With PBEsol ΔSCF on r2SCAN geometries, we obtain for the scandium-fluorine pair (Sc(Zr)–F(O)) in m-ZrO₂ (charge 0, on the O site with 3 Zr at 2.05 to 2.16 Å, atom: Sc with 6 O at 2.06 to 2.32 Å and 1 F at 2.18 Å, part of the defect) (remark: such values missed their lab check, which had only other elements) a Sc 2p core-level binding energy shift relative to substitutional Sc on the Zr site in charge state -1 of 0.44 eV.
Calculations on the nitrogen-magnesium pair (N(O)–Mg(Sc)) in C-type Sc₂O₃ (charge 0, on the Sc site with 6 O at 2.08 to 2.16 Å, atom: Sc with 1 N at 2.04 Å and 5 O at 2.05 to 2.13 Å, 2.0 Å from the defect) with PBEsol ΔSCF on r2SCAN geometries (remark: such values missed their lab check, which had only other elements) yield a Sc 2p XPS chemical shift vs. the equivalent site in the defect-free crystal of -0.90 eV and a Sc 2p core-level shift with respect to the site-averaged pristine bulk value of -0.93 eV.